Simulation summary

| compound | space group | theory | remark | net moment [μB/atom] |
|---|---|---|---|---|
| LiMn2O3 | C2/m | r2SCAN+U | - | 0.00 |
| LaRhAuZn | Pmma | r2SCAN+rVV10 | - | 0.00 |
| BaInNb2N5 | Pna21 | r2SCAN+rVV10 | - | 0.00 |
| FeCoSb | F-43m | r2SCAN meta-GGA | - | 1.33 |
| Y2NbO5 | Pnma | r2SCAN meta-GGA | - | 0.00 |
| Y2MgO4 | Pbca | r2SCAN meta-GGA | - | 0.00 |
| MnZn2As2 | Ibam | r2SCAN meta-GGA | - | 0.00 |
| Ga3AlO3 | P-1 | r2SCAN meta-GGA | - | 0.00 |
| Cr2Se2IBr | Pmm2 | r2SCAN+rVV10 | the magnetic order is undecided | 1.00 |
| MnZrO4 | I4_1md | r2SCAN meta-GGA | - | 0.00 |
| ScAlNb2Te6 | P2_1/c | r2SCAN+rVV10 | the magnetic order is undecided | 0.03 |
| Co2HfGe | Pnma | r2SCAN meta-GGA | - | 0.00 |